Calculated properties

r²SCAN+rVV10 predicts that RbK5O2Cl2 (space group Amm2) has an electron effective mass of 0.44 m_e.
r²SCAN+rVV10 gives Na₂PbTeSe (space group Cmcm) an electron effective mass of 0.21 m_e.